At the r2SCAN ΔSCF on r2SCAN+rVV10 geometries level, a surface O atom (bonded to 2 H and Hf; donating an H bond to O; 0.1 Å below the adsorbate-free surface's top heavy atom) beside reacted SiCl4 (split into Cl3Si (on O) and Cl (on Hf)) on amorphous HfO2 with 6.7 OH groups/nm² (coverage 0.84 per nm²) (remark: its lab check passed, but had no case like this; one small patch, and a learned potential made the glass; other products may be lower) shows an O 1s core ionization energy (relative to the vacuum level of the surface with no adsorbate, calibrated using one experimental peak) of 538.91 eV, a XPS chemical shift of O 1s from the substrate component of 4.56 eV, an O 1s XPS shift due to initial-state effects, measured from the substrate's own peak of 2.54 eV and a final-state (screening) contribution to the O 1s binding energy shift from the substrate line of 2.02 eV.
At the PBEsol ΔSCF on r2SCAN+rVV10 geometries level, an O atom (in C5H13O2Si; bonded to C and Si; accepting an H bond from O; one of 2 alike) of the adsorbed product of the step O-H* + Si(nPr)(OMe)3 → O-Si(nPr)(OMe)2* + MeOH on α-cristobalite SiO2(101) slab with single (Q3) silanols at a coverage of 4.9 nm⁻² (coverage 0.61 per nm²) (remark: its lab check passed, but had no case like this; the product may have lower forms) shows an O 1s core ionization energy (relative to the vacuum level of the surface with no adsorbate, calibrated using one experimental peak) of 538.40 eV and a XPS chemical shift of O 1s from the substrate component of 0.46 eV.
According to r2SCAN ΔSCF on r2SCAN+rVV10 geometries, a surface O atom (bonded to 3 Al, and to Al of the adsorbate; 0.2 Å below the adsorbate-free surface's top heavy atom; one of 3 alike) beside reacted AlMe2(OiPr) (split into C4H10AlO (on Al and O) and CH3 (on Al)) on pristine α-Al2O3(0001) (coverage 0.73 per nm²) (remark: its lab check passed, but had no case like this; other products may be lower) has an O 1s core ionization energy (relative to the vacuum level of the surface with no adsorbate, calibrated using one experimental peak) of 536.29 eV, a XPS chemical shift of O 1s from the substrate component of 0.95 eV, an O 1s XPS shift due to initial-state effects, measured from the substrate's own peak of 0.63 eV and a final-state (screening) contribution to the O 1s binding energy shift from the substrate line of 0.32 eV.